Simulation summary

Crystal & System & Theory & Result \\
\hline
the gas-phase ligand exchange Ti(N(CH3)2)4 + SiH(CH3)3 → TiH(N(CH3)2)3 + Si(CH3)3(N(CH3)2) & - & ωB97X-D3(BJ) & reacting Ti-N bond length in reactant 1 1.90 Å; MBO(Ti–N) for the reacting bond in the first reactant 0.96; Hirshfeld charge q_Ti in reactant 1 0.51 e; reacting Si-H bond distance in reactant 2 1.49 Å; Mayer bond order (MBO) of the reactive Si–H bond in the second reactant 0.94; charge on the silicon centre in the second reactant by Hirshfeld partitioning 0.36 e \\
second transition state in the aqueous cleavage of the Ti-N bond of Ti(OH)3-NHTi(OH)3 (a cluster model of the oxidised surface of a nitride of Ti) by HO2⁻ (keeping its O-O bond) & 3 further explicit waters, etchant at 1 mol/L, a path on which the metal first binds the new group; at this point: H transfer & B3LYP-D4/C-PCM & interatomic distance r(Ti-N) for the bond to the departing group 2.116 Å; abs(ν_imag) 412 cm⁻¹ \\